{"compound": "a-In–Ga–Zn–O with cation ratio In:Ga:Zn = 5:1:3", "system": "O atom (bonded to 2 In, 1 Ga and 1 Zn at 1.98 to 2.29 Å), pristine, quenched model 3", "method": "LAK on r²SCAN geometries", "remark": "such values missed their lab check; a learned potential made the glass", "electric quadrupole coupling constant C_Q of the O-17 nucleus [MHz]": 2.38}
{"compound": "the reaction NiCl2* + SiH3* → NiCl* + SiH3Cl* on Ni-terminated δ-Ni2Si(100) (axes b < a < c)", "method": "harmonic transition-state theory on optB88-vdW//rev-vdW-DF2", "remark": "the same calculation in rev-vdW-DF2 missed its lab check on barriers; further bonds break past the saddle", "log10(kf/s⁻¹) at 200 °C, per site at unit coverages": 3.2, "log10(kf/s⁻¹) at 300 °C, per site at unit coverages": 5.0, "log10(kf/s⁻¹) at 400 °C, per site at unit coverages": 6.2, "log10 of the site-normalized backward rate constant in s⁻¹ at unit coverages, 300 °C": 7.7}
{"compound": "polar orthorhombic ZrO2 (space group 29) with a cation-site Ti fraction of 6.25%", "system": "-3% biaxially strained (111) film, disorder represented by a single Zr30Ti2O64 SQS, concerted polarization flip, polar and spacer layers exchanging roles", "method": "HSE06 on r²SCAN+rVV10 geometries", "remark": "not checked against measurements; the path passes a structure below both polar states", "switching barrier Eb [meV per formula unit]": 12.7}
{"compound": "hexagonal La2O3", "space_group": "P-3m1", "system": "Sb on La's site, in its lowest form at each charge", "method": "DFT (r2SCAN)", "remark": "not checked against measurements", "Ω_rel for q = -2 with EF at the valence-band maximum [Å3]": 17.7, "defect relaxation volume in charge state -2 at EF = E_CBM [Å3]": 17.2, "slope of defect formation energy vs. (001) biaxial tensile strain, charge state -2, Fermi level at VBM [meV/%]": -280, "minimum ∂E_form/∂ε over orientations, uniaxial tension along [100] with lateral relaxation, charge state -2, Fermi level at Ev [meV/%]": -104, "maximum strain derivative of the defect formation energy over orientations, uniaxial tension along [100], charge state -2, Fermi level at the VBM [meV/%]": -22}
{"compound": "clean Cu(111) compared with amorphous SiO2 with an OH density of 4.1 nm⁻²", "system": "initial uptake of dichlorobis(cyclopentadienyl)hafnium after the inhibitor bis(dimethylamino)dimethylsilane (100 Pa; a layer with a one-molecule gap in each cell wherever it stays), under 10 Pa of precursor", "method": "transition-state theory on rev-vdW-DF2//r²SCAN+rVV10 (no better than guessing on published processes)", "remark": "this method missed its lab check on sticking probabilities; first steps on ideal surfaces, not a film's selectivity; one patch of a glass that a learned potential made; the limits are for a further step that takes 1 s or no time; the reference surface relaxed to a lower form; the slab has a lower form; this approach missed its lab check on selectivity; uptake on Cu(111) may be too high; uptake on SiO2 may be too high", "lower bound on log10 of the ratio of uptake rates, Cu(111) to SiO2, at 150 °C": 1.9, "lower bound on log10 of the ratio of uptake rates, Cu(111) to SiO2, at 250 °C": 0.3, "upper limit of the common logarithm of the uptake rate on Cu(111) divided by that on SiO2, 150 °C": 8.9, "upper limit of the common logarithm of the uptake rate on Cu(111) divided by that on SiO2, 250 °C": 7.3}
{"compound": "bare α-Al2O3(0001)", "system": "ordered monolayer of the alcohol C18H38O (R-OH → RO* + H*, R = octadecyl, H* on a surface anion), 5.11 molecules per nm², 1 per cell", "method": "rev-vdW-DF2", "remark": "not checked against measurements", "monolayer formation energy per molecule from the uncoated substrate and the vapor (negative values favorable) [eV]": -2.99, "monolayer formation energy per unit area from the uncoated surface and the gas (negative if favourable) [eV/nm²]": -15.3}
{"compound": "reaction TeCl4(g) + e⁻ → TeCl3⁻(g) + Cl(g)", "method": "ωB97M-V//ωB97X-D3(BJ)", "remark": "not checked against measurements", "reaction threshold energy from thermochemistry at 0 K [eV]": -1.34}
{"compound": "an extra Si atom in amorphous W36Si14N50", "system": "relaxed from the largest voids, mean over sites", "method": "DFT (r2SCAN)", "remark": "a learned potential made the glass", "q_Bader(Si) at the lowest-barrier saddle point [e]": 1.89, "QTAIM atomic volume of Si at the saddle point of the hop with the smallest migration barrier [Å3]": 9.1, "magnetic moment of Si at the saddle point of the lowest-barrier hop [μ_B]": 0.0, "dNN(Si) at the saddle point of the lowest-barrier hop [Å]": 1.87}